DFT results

Rb3Al2P3 (P21/m)
functional: r²SCAN+rVV10
electron band mass: 0.70 m_e